Simulation summary

transition-state theory on rev-vdW-DF2//r2SCAN+rVV10 predicts that tetrakis(dimethylamido)hafnium adsorbed on a full inhibitor layer of 1-hexyne (bound by BuCCH → C6H9* + ½ H2; 6.3 per nm²), less one molecule per cell, on bare Ru(0001) (1.57 nm² cell, gas at 10 Pa) (remark: not checked against measurements; with estimated vibrations) has a log10(equilibrium coverage) of the molecularly adsorbed species at 250 °C, as a fraction of sites and with reactions neglected of -11.2. transition-state theory on rev-vdW-DF2//r2SCAN+rVV10 gives MoOCl4 adsorbed on bare Ir(111) (1.02 nm² cell, gas at 10 Pa) (remark: this method missed its lab check on desorption; a lower, reacted state exists; the adsorbed molecule has a nearly broken bond) a log10(equilibrium coverage) of the molecularly adsorbed species at 250 °C, as a fraction of sites and with reactions neglected of 0.0. transition-state theory on HSE06-D3(BJ)//r2SCAN+rVV10 gives bis(cyclopentadienyl)dimethylhafnium adsorbed on hydroxylated monoclinic ZrO2(-111), with 4.5 bridging OH per nm² (1.33 nm² cell, gas at 10 Pa) (remark: not checked against measurements; includes a rearrangement of the surface) a log10(equilibrium coverage) of the molecularly adsorbed species at 250 °C, as a fraction of sites and with reactions neglected of -1.7. transition-state theory on rev-vdW-DF2//r2SCAN+rVV10 gives bis(cyclopentadienyl)ruthenium adsorbed on a full inhibitor layer of ethanol (bound by EtOH → C2H5O* + ½ H2; 6.7 per nm²), less one molecule per cell, on clean TiN(100) surface (surface cell area 1.78 nm², p = 10 Pa) (remark: not checked against measurements; its electronic state is in doubt; with estimated vibrations) a log10(equilibrium coverage) of the molecularly adsorbed species at 250 °C, as a fraction of sites and with reactions neglected of -7.3. transition-state theory on r2SCAN+rVV10 predicts that MoCl5 adsorbed on a full inhibitor layer of pinacolborane (bound by HBpin + H* → BC6H12O2* + H2; 1.7 per nm²) on amorphous Si3N4 with 4.3 NH2 and 4.3 NH per nm² (1.16 nm² cell, gas at 10 Pa) (remark: not checked against measurements; one patch of a glass that a learned potential made; the slab has a lower form; with estimated vibrations) has a log10(equilibrium coverage) of the molecularly adsorbed species at 400 °C, as a fraction of sites and with reactions neglected of -6.6. transition-state theory on rev-vdW-DF2//r2SCAN+rVV10 predicts that tetrakis(dimethylamido)hafnium adsorbed on a full inhibitor layer of dichlorodimethylsilane (bound by SiMe2Cl2 + H* → SiC2H6Cl* + HCl; 2.8 per nm²) on amorphous SiO$_{2}$ with 4.1 OH/nm² (surface cell area 1.45 nm², p = 10 Pa) (remark: not checked against measurements; one patch of a glass that a learned potential made; the slab has a lower form; with estimated vibrations) has a log10(equilibrium coverage) of the molecularly adsorbed species at 250 °C, as a fraction of sites and with reactions neglected of -10.2. transition-state theory on optB88-vdW//r2SCAN+rVV10 predicts that (cyclopentadienyl)tris(dimethylamido)hafnium adsorbed on a full inhibitor layer of butanethiol (bound by BuSH + OH* → C4H9S* + H2O; 3.3 per nm²) on amorphous HfO2 with 6.7 OH per nm² (1.19 nm² cell, gas at 10 Pa) (remark: not checked against measurements; one patch of a glass that a learned potential made; with estimated vibrations) has a log10(equilibrium coverage) of the molecularly adsorbed species at 250 °C, as a fraction of sites and with reactions neglected of -5.7. transition-state theory on r2SCAN+rVV10 gives (cyclopentadienyl)tris(dimethylamido)hafnium adsorbed on a full inhibitor layer of benzenethiol (bound by PhSH → C6H5S* + ½ H2; 5.4 per nm²), less one molecule per cell, on clean Cu(111) (surface cell area 1.48 nm², p = 10 Pa) (remark: not checked against measurements; with estimated vibrations) a log10(equilibrium coverage) of the molecularly adsorbed species at 250 °C, as a fraction of sites and with reactions neglected of -9.5.